compound  space group  system  functional  remark  result
AsCuGa2S2  I-4m2  interstitial H atom (H_i)  HSE06  further charges may be stable  transition level above valence band (+1/-1) 1.06 eV; transition level below conduction band (+1/-1) 0.10 eV
AgCu2NbSe4  P-42m  Gd at the Ag position (Gd_Ag)  r²SCAN+rVV10 with HSE06 band edges  4f levels left out  transition level above valence band (+2/+1) 0.62 eV; transition level below conduction band (+2/+1) 1.40 eV; transition level below conduction band (0/-1) 0.05 eV
rhombohedral LaAlO3  R-3c  Mg on Al's site next to N on O's site  r²SCAN  -  transition level above valence band (+4/+3) -0.34 eV; transition level above valence band (+3/+2) 0.48 eV; transition level above valence band (-1/-2) 1.53 eV
CaO3Sr2  P-3m1  Fe at the Ca position (Fe_Ca)  r²SCAN with HSE06 band edges  -  transition level above valence band (+3/+2) 0.36 eV; transition level above valence band (+2/+1) 1.00 eV